Simulation summary

Q: What does PET-MAD-S 1.6+D3(BJ) (machine-learned potential) give for AgNaSe in Cmme (remark: doubtful: it relaxed to a cell whose proportions differ from the given one's by over 8%)?
A: The formation energy from the elements is -0.67 eV atom⁻¹.